Calculated properties

r2SCAN run on Ba3SrPd4Te4 [C2], +1.5% biaxial strain in the (010) plane, other dimensions held finished: mh* (harmonic average over directions) = 0.198 m_e, strain-induced change in total energy = 4.463 meV/atom, mean biaxial stress (tension positive) = 1.682 GPa